formula	symmetry	system	theory	resistivity ρ at 300 K [micro-ohm cm]	experimental value
WMoRhPt	Pmmm	-	PBEsol	14	-
TaNbW2	No. 10	-	PBEsol	6	-
Hf2RuZn	P4/mmm	-	r²SCAN	25	-
SrMg2Zn2	No. 12	-	PBEsol	18	-
Zr2AuCu	No. 139	-	PBEsol	27	-
TiNbGe2Si2	No. 22	-	r²SCAN	14	-
MgScTi	No. 107	-	PBEsol	35	-
rocksalt TiN	No. 225	+1% biaxial strain in the (001) plane	r²SCAN	18	unstrained TiN (rock-salt, Fm-3m): resistivity = 25 μΩ cm